Task: estimate the r²SCAN result for Sn on C's site in 4H-SiC (space group P63mc) (4H polytype, hexagonal (h) C site, charge +2) (remark: rough, as its electronic state depends on the k-points).
Answer: displacement of Sn from the lattice site 0.07 Å